DFT results

Calculations on a freestanding HfO2 membrane with (101) faces and 5 cation layers, derived from the tetragonal P42/nmc polymorph (indexed with a = 3.6 Å, b = 3.6 Å, c = 5.2 Å, 1 × (3 O → 2 N) per face per 45 Å² cell) with r²SCAN+rVV10 (remark: not checked against measurements) yield a parent-crystal ΔE vs. bulk monoclinic (P21/c) of 127.8 meV per cation. With LDA on r²SCAN+rVV10 geometries, we obtain for a free-standing (011) film of 8 cation layers cut from polar orthorhombic (Pca21) ZrO2 (polar axis c, with 2 × (F⁻ added on the positive face and O replaced by F on the negative face) per 38 Å² cell) (remark: not checked against measurements) a parent-crystal ΔE vs. bulk monoclinic (P21/c) of 40.1 meV per cation.